Calculated properties

orthorhombic HgMgSe2 [#31], temperature: 300
functional: Boltzmann equation in PET-MAD, on a structure that the potential relaxed and DFT didn't
mean phonon thermal conductivity κ_ph at 300 K from the Peierls-Boltzmann equation with a learned interatomic potential: 1.28 W/(m K)
maximum directional lattice thermal conductivity κ_lat at T = 300 K (BTE with MLIP force constants): 1.74 W/(m K)
κ_L along the lowest-κ direction at 300 K (MLIP, BTE): 0.86 W/(m K)
MLIP-based Boltzmann-transport lattice thermal conductivity anisotropy (highest/lowest direction) at 300 K: 2.03
isotopically pure mean κ_L at 300 K (MLIP, BTE): 1.30 W/(m K)
mean ratio of phonon linewidth to phonon frequency at 300 K from the Boltzmann equation with MLIP force constants: 4.50 %